When Hf substituting for Nb in Nb6RhAu (space group Pm-3) (1 in 24) is calculated with DFT-r2SCAN, the electronic density of states near the Fermi level (within about 0.4 eV) is 0.927 states/eV per atom.
When a neutral B$_{i}$ center in Cu$_{13}$Pd$_3$ (space group Amm2) (32-atom host supercell) is calculated with DFT-HSE06, the electronic density of states near the Fermi level (within about 0.4 eV) is 0.200 states/eV per atom.
When Au substituting for Ag (4-fold site) in Sr2Ag3ZnAl4 (space group C222) (1 in 9) is calculated with DFT-r2SCAN, the electronic density of states near the Fermi level (within about 0.4 eV) is 0.429 states/eV per atom.
When an Al$_{B}$ center in CuAl2-type Fe$_2$B (substitution level 1/8) is calculated with r²SCAN+rVV10, the electronic density of states near the Fermi level (within about 0.4 eV) is 0.473 states/eV per atom, the spin polarisation near the Fermi level is -47.79 % and the maximum atom-resolved spin moment is 2.590 μ_B.
We ran r²SCAN+rVV10 on a neutral vacant Fe site in SrRuFeGe2 (space group I-4m2) (calculated in a cell of 25 atoms) and found that its electronic density of states near the Fermi level (within about 0.4 eV) is 0.490 states/eV per atom, its spin polarisation near the Fermi level is -16.71 %, its net spin magnetisation per cell is 9.361 μ_B and its maximum atom-resolved spin moment is 2.713 μ_B.
When NiPdCo$_5$Fe$_7$ (space group P4mm) is calculated with rMS-RPBEl, the electronic density of states near the Fermi level (within about 0.4 eV) is 0.680 states/eV per atom, the spin polarisation near the Fermi level is -59.23 % and the maximum atom-resolved spin moment is 3.017 μ_B.
When Y$_3$LaCa$_3$Te$_8$ (space group R-3m) is calculated with DFT-PBEsol, the electronic density of states near the Fermi level (within about 0.4 eV) is 0.316 states/eV per atom.
When a neutral Bi vacancy (site 3 of 3) in Sr4Sn2Bi5 (space group P-1) (33-atom cell) is calculated with DFT-HSE06, the electronic density of states near the Fermi level (within about 0.4 eV) is 0.359 states/eV per atom.